Relaxed structures from a DFT study of SiH2Cl adsorbed on Si-terminated Mo3Si(110) precovered with 8.9 Cl per nm²

They can include metastable forms and reference structures, such as a clean host or a free molecule. Learned potentials proposed many of the starting structures, and made any amorphous part.

A slab (Cl13H2Mo48Si25), relaxed in rev-vdW-DF2 with the first 32 atoms held:
88
Lattice="11.9807 0 0 -3.9936 11.2955 0 0 0 22.5" pbc="T T F"
Si 5.99 0 6
Si 9.984 1.412 6
Si 1.997 2.824 6
Si 5.99 4.236 6
Si -1.997 5.648 6
Si 1.997 7.06 6
Si 5.99 8.472 6
Si -1.997 9.884 6
Mo 0.499 0.706 6.865
Mo 3.494 0.706 6.865
Mo -0.499 3.53 6.865
Mo 8.486 3.53 6.865
Mo 4.493 6.354 6.865
Mo 7.488 6.354 6.865
Mo 0.499 9.178 6.865
Mo 3.494 9.178 6.865
Mo 7.987 0.706 7.729
Mo 5.99 2.118 7.729
Mo 3.994 3.53 7.729
Mo 1.997 4.942 7.729
Mo 0 6.354 7.729
Mo -1.997 7.766 7.729
Mo 7.987 9.178 7.729
Mo 5.99 10.589 7.729
Mo 1.498 2.118 8.594
Mo 10.483 2.118 8.594
Mo 6.489 4.942 8.594
Mo 9.485 4.942 8.594
Mo 2.496 7.766 8.594
Mo 5.491 7.766 8.594
Mo -1.498 10.589 8.594
Mo 1.498 10.589 8.594
Si 3.991 1.431 9.424
Si 7.992 2.802 9.411
Si 0.026 4.233 9.425
Si 3.984 5.63 9.415
Si 7.947 7.081 9.411
Si -0.019 8.448 9.415
Si 7.965 11.266 9.41
Si 4.01 9.897 9.471
Mo 5.467 3.456 10.328
Mo 1.454 6.305 10.33
Mo -1.463 6.392 10.305
Mo -2.585 9.086 10.329
Mo 9.455 0.644 10.421
Mo 6.529 0.745 10.394
Mo 2.559 3.607 10.42
Mo 6.485 9.275 10.47
Mo -0.029 10.558 11.035
Mo 1.981 0.684 11.072
Mo 0.001 2.106 11.089
Mo 9.992 3.537 11.115
Mo 7.997 4.93 11.097
Mo 5.961 6.308 11.095
Mo 3.95 7.752 11.117
Mo 1.978 9.155 11.116
Mo 4.445 1.955 12.005
Mo 7.635 2.242 12.026
Mo 0.366 4.855 12.019
Mo 8.372 7.481 12.007
Mo -0.46 7.809 12.02
Mo 3.693 5.19 12.139
Mo 4.285 10.62 12.213
Mo 7.689 10.823 12.153
Si -1.941 9.898 12.618
Si 1.909 2.774 12.726
Si 6.072 4.213 12.774
Si -1.968 5.65 12.843
Si 1.933 7.113 12.806
Si 5.98 8.305 12.754
Si 1.662 11.079 12.84
Si 10.191 1.562 12.885
Cl 7.691 0.955 14.065
Cl 3.215 1.913 14.282
Cl 0.783 3.995 14.316
Cl 7.415 7.508 14.324
Cl 4.742 9.184 14.313
Cl -1.319 8.841 14.367
Cl 3.783 5.166 14.462
Cl 7.882 10.704 14.5
Cl 6.698 4.112 14.78
Cl 9.915 5.504 14.942
Cl 1.738 7.446 14.864
Cl 1.248 10.737 14.873
Si 10.275 1.825 15.334
H 9.411 2.998 15.613
H -0.312 2.041 15.79
Cl 9.528 0.362 16.626

A slab (Cl13H2Mo48Si25), relaxed in rev-vdW-DF2 with the first 32 atoms held:
88
Lattice="11.9807 0 0 -3.9936 11.2955 0 0 0 22.5" pbc="T T F"
Si 5.99 0 6
Si 9.984 1.412 6
Si 1.997 2.824 6
Si 5.99 4.236 6
Si -1.997 5.648 6
Si 1.997 7.06 6
Si 5.99 8.472 6
Si -1.997 9.884 6
Mo 0.499 0.706 6.865
Mo 3.494 0.706 6.865
Mo -0.499 3.53 6.865
Mo 8.486 3.53 6.865
Mo 4.493 6.354 6.865
Mo 7.488 6.354 6.865
Mo 0.499 9.178 6.865
Mo 3.494 9.178 6.865
Mo 7.987 0.706 7.729
Mo 5.99 2.118 7.729
Mo 3.994 3.53 7.729
Mo 1.997 4.942 7.729
Mo 0 6.354 7.729
Mo -1.997 7.766 7.729
Mo 7.987 9.178 7.729
Mo 5.99 10.589 7.729
Mo 1.498 2.118 8.594
Mo 10.483 2.118 8.594
Mo 6.489 4.942 8.594
Mo 9.485 4.942 8.594
Mo 2.496 7.766 8.594
Mo 5.491 7.766 8.594
Mo -1.498 10.589 8.594
Mo 1.498 10.589 8.594
Si 3.976 1.43 9.401
Si 7.985 2.815 9.438
Si 0.021 4.224 9.405
Si 3.982 5.63 9.416
Si 7.98 7.096 9.414
Si -0.009 8.468 9.441
Si 4.03 9.89 9.414
Si 7.961 11.262 9.417
Mo 6.526 0.764 10.323
Mo 5.43 3.463 10.329
Mo 1.456 6.276 10.321
Mo -1.457 6.408 10.32
Mo 9.423 0.637 10.401
Mo 2.549 3.606 10.419
Mo -2.545 9.102 10.397
Mo 6.532 9.242 10.478
Mo 1.98 0.677 11.085
Mo -0.028 2.09 11.085
Mo 9.987 3.557 11.091
Mo 8.027 4.978 11.092
Mo 5.993 6.348 11.108
Mo 3.984 7.763 11.105
Mo 2.018 9.225 11.09
Mo 0.025 10.605 11.086
Mo 4.361 1.915 12.002
Mo 7.531 2.219 12.015
Mo 0.352 4.771 11.998
Mo -0.424 7.835 12.009
Mo 8.389 7.544 12.123
Mo 4.314 10.408 12.127
Mo 7.684 10.871 12.139
Mo 3.664 5.193 12.155
Si 6.043 4.283 12.641
Si 2.01 7.123 12.647
Si 1.924 2.731 12.738
Si 5.934 0.012 12.836
Si 9.985 1.583 12.774
Si -1.955 5.605 12.844
Si -1.828 9.944 12.768
Si 5.874 8.274 12.851
Cl 3.361 1.996 14.306
Cl 0.731 3.812 14.297
Cl 6.775 3.269 14.378
Cl 8.413 7.812 14.407
Cl 4.517 10.464 14.433
Cl 7.709 10.909 14.437
Cl 3.606 5.197 14.485
Cl 0.97 7.532 14.457
Cl 9.835 2.026 14.798
Cl -1.344 9.983 14.786
Cl 9.958 5.252 14.91
Cl 1.633 11.181 14.91
Si 5.526 7.972 15.229
H 4.055 7.901 15.449
Cl 6.25 6.182 16.044
H 6.205 9.01 16.041

A slab (Cl13H2Mo48Si25), relaxed in rev-vdW-DF2 with the first 32 atoms held:
88
Lattice="11.9807 0 0 -3.9936 11.2955 0 0 0 22.5" pbc="T T F"
Si 5.99 0 6
Si 9.984 1.412 6
Si 1.997 2.824 6
Si 5.99 4.236 6
Si -1.997 5.648 6
Si 1.997 7.06 6
Si 5.99 8.472 6
Si -1.997 9.884 6
Mo 0.499 0.706 6.865
Mo 3.494 0.706 6.865
Mo -0.499 3.53 6.865
Mo 8.486 3.53 6.865
Mo 4.493 6.354 6.865
Mo 7.488 6.354 6.865
Mo 0.499 9.178 6.865
Mo 3.494 9.178 6.865
Mo 7.987 0.706 7.729
Mo 5.99 2.118 7.729
Mo 3.994 3.53 7.729
Mo 1.997 4.942 7.729
Mo 0 6.354 7.729
Mo -1.997 7.766 7.729
Mo 7.987 9.178 7.729
Mo 5.99 10.589 7.729
Mo 1.498 2.118 8.594
Mo 10.483 2.118 8.594
Mo 6.489 4.942 8.594
Mo 9.485 4.942 8.594
Mo 2.496 7.766 8.594
Mo 5.491 7.766 8.594
Mo -1.498 10.589 8.594
Mo 1.498 10.589 8.594
Si 4.005 1.419 9.437
Si 8.027 2.81 9.426
Si -0.006 4.246 9.442
Si 3.988 5.652 9.438
Si 7.99 7.065 9.449
Si 0.003 8.455 9.404
Si 4.027 9.925 9.419
Si 11.949 0.024 9.458
Mo 6.55 0.781 10.319
Mo 5.45 3.482 10.309
Mo 2.535 3.584 10.309
Mo -1.46 6.446 10.328
Mo -2.549 9.146 10.304
Mo 6.534 9.22 10.334
Mo 1.468 6.302 10.4
Mo 9.455 0.655 10.49
Mo 1.983 0.709 11.136
Mo 9.993 3.572 11.149
Mo 7.963 4.926 11.129
Mo 6.003 6.349 11.138
Mo 4.026 7.769 11.091
Mo 1.994 9.197 11.051
Mo -0.035 10.584 11.064
Mo 0.065 2.149 11.171
Mo 4.418 2.032 12.018
Mo 7.537 2.324 12.027
Mo 3.604 5.007 12.023
Mo -0.414 8.016 12.008
Mo 0.456 4.82 12.109
Mo 8.431 7.728 12.104
Mo 7.586 10.623 12.069
Mo 4.232 10.244 12.173
Si 1.913 11.267 12.634
Si -1.964 5.73 12.664
Si 5.932 4.202 12.846
Si 2.07 7.179 12.756
Si 6.012 8.383 12.847
Si -2.008 9.894 12.84
Si 2.161 2.839 12.852
Si 9.671 0.997 13.005
Cl 10.934 2.716 13.394
H 8.401 7.861 13.995
Cl 3.287 6.168 14.288
Cl 0.777 8.215 14.267
Cl 4.998 0.818 14.379
Cl 8.189 2.053 14.428
Cl 0.385 5.098 14.48
Cl 3.814 10.164 14.512
Cl 7.006 11.215 14.486
Si 8.988 6.49 14.571
Cl 1.97 2.357 14.884
Cl 5.954 7.951 14.922
Cl -1.816 10.232 14.905
Cl 5.864 4.279 14.967
H 7.882 5.638 15.044
Cl -1.924 7.095 16.206

A slab (Cl12Mo48Si24), relaxed in rev-vdW-DF2 with the first 32 atoms held:
84
Lattice="11.9807 0 0 -3.9936 11.2955 0 0 0 22.5" pbc="T T F"
Si 5.99 0 6
Si 9.984 1.412 6
Si 1.997 2.824 6
Si 5.99 4.236 6
Si -1.997 5.648 6
Si 1.997 7.06 6
Si 5.99 8.472 6
Si -1.997 9.884 6
Mo 0.499 0.706 6.865
Mo 3.494 0.706 6.865
Mo -0.499 3.53 6.865
Mo 8.486 3.53 6.865
Mo 4.493 6.354 6.865
Mo 7.488 6.354 6.865
Mo 0.499 9.178 6.865
Mo 3.494 9.178 6.865
Mo 7.987 0.706 7.729
Mo 5.99 2.118 7.729
Mo 3.994 3.53 7.729
Mo 1.997 4.942 7.729
Mo 0 6.354 7.729
Mo -1.997 7.766 7.729
Mo 7.987 9.178 7.729
Mo 5.99 10.589 7.729
Mo 1.498 2.118 8.594
Mo 10.483 2.118 8.594
Mo 6.489 4.942 8.594
Mo 9.485 4.942 8.594
Mo 2.496 7.766 8.594
Mo 5.491 7.766 8.594
Mo -1.498 10.589 8.594
Mo 1.498 10.589 8.594
Si 3.974 1.43 9.448
Si 7.987 2.813 9.447
Si 0.028 4.222 9.405
Si 3.973 5.628 9.417
Si 7.968 7.078 9.448
Si 0 8.461 9.447
Si 4.022 9.87 9.405
Si 7.967 11.276 9.417
Mo 9.426 0.617 10.343
Mo 6.512 0.763 10.312
Mo 5.455 3.475 10.334
Mo 1.439 6.265 10.344
Mo -1.475 6.411 10.312
Mo -2.532 9.123 10.334
Mo 2.554 3.6 10.444
Mo 6.548 9.247 10.444
Mo 1.982 0.658 11.127
Mo -0.015 2.092 11.086
Mo 9.983 3.566 11.082
Mo 7.991 4.945 11.133
Mo 5.975 6.305 11.127
Mo 3.978 7.74 11.086
Mo 1.996 9.214 11.082
Mo 0.004 10.593 11.133
Mo 7.509 2.192 12.035
Mo 0.292 4.751 12.01
Mo -0.48 7.838 12.036
Mo 4.286 10.399 12.009
Mo 4.472 1.984 12.051
Mo 8.469 7.634 12.053
Mo 3.674 5.207 12.155
Mo 7.669 10.855 12.155
Si 9.985 1.491 12.636
Si 1.998 7.14 12.636
Si 1.937 2.721 12.754
Si 6.061 4.201 12.841
Si 5.93 8.37 12.753
Si -1.927 9.849 12.842
Si 5.989 0.022 12.859
Si -1.999 5.668 12.859
Cl 3.366 2.055 14.338
Cl 0.651 3.759 14.307
Cl 7.358 7.7 14.338
Cl 4.645 9.408 14.307
Cl 8.871 1.922 14.404
Cl 0.882 7.569 14.403
Cl 3.496 5.411 14.49
Cl 7.49 11.056 14.49
Cl 6.442 4.28 14.899
Cl 9.801 5.399 14.937
Cl -1.541 9.933 14.898
Cl 1.816 11.047 14.936
